| Formula | Symmetry | Case | Theory | Remark | Result |
|---|---|---|---|---|---|
| Cu(100), with half a layer of Cl in fourfold hollows (c(2×2)) | - | recoil ejection of Cl from the surface, kick along the outward normal to the Cl atom, which has 4 Cl-Cu bonds to the surface and is outermost, 1.01 nm² cell at 0 K, one trajectory after a recoil of 3.755 eV | r2SCAN molecular dynamics | the fragment may still share charge with the slab where its flight was stopped | magnetization integrated over the atomic spheres of the Cl at 13.28 fs 0.00 Bohr magnetons; magnetization integrated over the atomic spheres of the Cl at 24.74 fs 0.00 Bohr magnetons; magnetization integrated over the atomic spheres of the Cl at 40.91 fs 0.00 Bohr magnetons; magnetization integrated over the atomic spheres of the Cl at 60.56 fs 0.00 Bohr magnetons; magnetization integrated over the atomic spheres of the Cl at 79.95 fs 0.28 Bohr magnetons; magnetization integrated over the atomic spheres of the Cl at 106.24 fs 0.36 Bohr magnetons |
| wurtzite AlN doped with 8.33% In on the cation sites, with the dopants aligned in continuous columns along the c axis | - | stress-free, Al44In4N48 cell, lowest unconstrained path found for polarization reversal in 48 formula units | HSE06 on r2SCAN+rVV10 geometries | - | theoretical band gap E_g (at the transition state) 4.45 eV |
| low-density amorphous InGaZnO4 (5.53 g/cm³) | - | O atom (bonded to 2 Ga and 1 Zn; 2.57 Å from the defect) at an O vacancy holding two H (charge 0; as two H on metals; the missing O was bonded to 1 In, 1 Ga and 1 Zn; nearest metals Zn at 2.6 Å, In at 2.6 Å, Ga at 2.7 Å, Zn at 2.9 Å and Zn at 3.2 Å) | DFT-r2SCAN | such values missed their lab check; a learned potential made the glass | ¹⁷O NMR quadrupolar coupling parameter C_Q 5.38 MHz; η (EFG) 0.17 |
| amorphous SiO2 with 4.1 OH per 100 Å² of surface | - | reaction O-H* + HfCp(OMe)3 → O-Hf(C5H5)(OMe)2* + MeOH (HfCp(OMe)3 = (cyclopentadienyl)trimethoxohafnium), 1.45 nm² cell | r2SCAN+rVV10 | one patch of a glass that a learned potential made; the slab has a lower form | d_TS(H–O) of the bond formed in the reaction 1.33 Å; d_TS(Hf–O) of the bond formed in the reaction 2.29 Å; d_TS(O–H) of the bond cleaved in the reaction 1.10 Å; d_TS(Hf–O) of the bond cleaved in the reaction 2.09 Å; lower bound for the imaginary normal-mode frequency of the first-order saddle point 150 1/cm; zero-point energy correction to the transition-state energy relative to the separated reactants 0.02 eV |
| Σ7 (21-30)[0001] symmetric tilt grain boundary in hcp Hf | - | - | RPBE | the same calculation in r2SCAN missed its lab check; may depend on the cell's size | E_GB 0.687 J/m^2 |
| amorphous indium gallium zinc oxide with an atomic ratio of In:Ga:Zn = 5:1:6 | - | O atom (neighbours Zn at 2.03 Å (which has 4 O), Zn at 2.08 Å (4 O), In at 2.25 Å (5 O), In at 2.26 Å (6 O); 2.56 Å from the defect) at interstitial H (charge 0; as H on metal; nearest metals Zn at 1.7 Å, Zn at 2.0 Å, Zn at 2.5 Å, In at 2.6 Å and Zn at 3.0 Å) | HSE06 on r2SCAN geometries | a learned potential made the glass; the structure isn't a minimum in HSE06; this form is never the stable one in HSE06 | ¹⁷O Fermi contact term -22.0 MHz; principal ¹⁷O HFCC (smallest in magnitude) -8.1 MHz; intermediate-magnitude principal component of the oxygen-17 hyperfine interaction -8.5 MHz; principal ¹⁷O HFCC (largest in magnitude) -49.3 MHz |
| amorphous indium gallium zinc oxide with an atomic ratio of In:Ga:Zn = 1:1:2 | - | O atom (bonded to 2 In and 2 Zn; to 2 In and 1 Zn without the defect; 3.15 Å from the defect) at an O vacancy holding one H (charge -1; as H on metal; the missing O was bonded to 2 In and 2 Zn; nearest metals In at 1.7 Å, Zn at 1.9 Å, Zn at 2.0 Å, Zn at 2.6 Å and Zn at 3.3 Å) | DFT-r2SCAN | such values missed their lab check; a learned potential made the glass; it may ionize in a larger cell; metals trap two of the electrons, and in HSE06 such forms are almost never as stable as charge +1; includes a lasting rearrangement of the glass | ¹⁷O NMR quadrupolar coupling parameter C_Q -3.17 MHz; η (EFG) 0.68 |
| Al atom inserted into amorphous LaAlO3 | - | mean over cells' lowest sites | DD-PBE0 on r2SCAN geometries | not checked against measurements; a learned potential made the glass; a charge between them is left out, as it didn't stay on the guest | (3+/1+) charge transition level above the VBM 4.89 eV |
| Si(100) 2×1 with both atoms of every dimer bearing one Cl | - | etch step (*Si)GeCl3 + *Si-Cl → *Si-*Si + GeCl4(g), where the two that stay were already bonded before the step (GeCl4 leaving, with a neighbour's Cl; once the site has reacted with 2 Cl2; Ge in place of the reacting Si atom), 1.18 nm² cell | rev-vdW-DF2//r2SCAN+rVV10 | r2SCAN+rVV10 missed its lab check on desorption; a better way to the gas may need less; includes the strain of a crowded layer | E_des of the gaseous product 0.35 eV |
| gaseous RuOI | - | name: iodooxoruthenium | ωB97M-V//ωB97X-D3(BJ) | a ground state's spin is unsure; spin-contaminated; lacks the spin-orbit correction | weight of I-centered 5p orbitals in the vertical-ionization hole orbital 74 %; weight of Ru-centered 4d orbitals in the vertical-ionization hole orbital 20 %; weight of O-centered 2p orbitals in the vertical-ionization hole orbital 6 %; r_rms (ionized orbital, vertical ionization) 1.8 Å |
| perovskite phase of SrTiO3 | - | (111) film clamped to the lattice of BaSnO3, space group Cc, pseudocubic axes a ≤ b ≤ c | r2SCAN+rVV10 | this method missed its lab check; the cell is polar, so this may be a frozen ferroelectric's response; r2SCAN+rVV10 missed a lab check of how strain shifts anatase's soft mode; omits the quantum motion that keeps real SrTiO3 non-polar | soft-mode frequency (E ∥ a) 124 1/cm; soft-mode frequency along the b axis 74 1/cm; soft-mode frequency along the c axis 74 1/cm; proportion of the ionic dielectric response along a arising from the soft phonon 0.33; proportion of the ionic dielectric response along b arising from the soft phonon 0.22; fraction of the c-axis ionic permittivity due to the soft mode 0.23 |
| amorphous hydrogenated silicon carbonitride (a-SiCN:H) containing 21 at.% hydrogen (Si46N32C26H28 model) | - | reaction Si-C + H2O → Si-OH + H-C of one molecule with one Si-C bond, at one 1.92 Å bond picked for a low transition state, with the attacked Si bonded to 1 H, 1 N and 2 C, and the leaving C to 1 H and 3 Si at angles of 97°, 112° and 133° to the bond | PBE0-D3(BJ) on r2SCAN+rVV10 geometries | not checked against measurements; the glass is a bond-switching model; this glass's gap and easiest reactions may be those of defects | energy of the molecular precursor state relative to the gas-phase molecule plus the empty glass -0.53 eV |
| [Ge(C3H2O4)2(H2O)2]⁰(aq) | - | octahedral, singlet, ligand bound by 4 carboxyl O; ligand, in any protonation state: malonate | ωB97M-V/SMD//B3LYP-D4 with no outer waters | - | smallest Wiberg index between germanium and a coordinated carboxyl oxygen 0.56; maximum Ge–O(carboxyl) Wiberg bond index (WBI) 0.58; Wiberg bond index for Ge–O(aqua) 0.41 |
| ferroelectric orthorhombic HfO2 | - | nearest-neighbor V_{O}–V_{O} pair, charge +1, spin 1/2, on the O site with 3 Hf at a mean 2.10 Å and the O site with 4 Hf at a mean 2.18 Å, about C1 symmetry, nucleus: O with 3 Hf at 2.05 to 2.13 Å, 3.22 Å from the atom with the most spin | DFT-HSE06 | the electron may be partly the host's own | ¹⁷O isotropic hyperfine coupling constant -7.29 MHz; anisotropic ¹⁷O hyperfine coupling constant b (A∥ = a + 2b) -3.73 MHz; eQV_zz/h at the ¹⁷O nucleus 1.25 MHz; quadrupole asymmetry parameter 0.67; ∫(ρ↑ − ρ↓) dV over the atom's Voronoi cell 0.044 electrons; s contribution to the site's PAW-sphere spin magnetisation 0.001 electrons |
| orthorhombic Rh3Si4 | #62 | - | optB88-vdW//rev-vdW-DF2 | - | ΔH_f(298 K), harmonic approximation -0.608 eV atom⁻¹ |
| monoclinic ZrHfO4 | #7 | Si_{Hf} defect, polar orthorhombic phase, Hf and Zr in alternate (001) planes, charge -1, spin 1/2, about C1 symmetry | DFT-HSE06 | - | total net spin on hafnium atoms 0.02 electrons; total net spin on oxygen atoms 0.34 electrons; total net spin on silicon atoms 0.60 electrons; total net spin on zirconium atoms 0.04 electrons |